Calculated properties

| formula | space group | case | functional | remark | result |
|---|---|---|---|---|---|
| Ca₂MgPAs | Cmc2₁, no. 36 | (110) facet, t_film = 12.2 Å | r²SCAN | - | ionization potential 3.22 eV |
| InGa₆As₃Sb₄ | Imm2, no. 44 | neutral vacant As site (site 1 of 3), 28 atoms per supercell, pure elements as reference | r2SCAN+D3(BJ)+SOC | doubtful: it includes the strain energy of another functional's geometry | defect formation energy 3.10 eV |